HCN on unpassivated, bare Cu(111), molecular adsorption, coverage 1.14 nm⁻² / RPBE / shortest bond from adsorbate N to surface Cu: 2.01 Å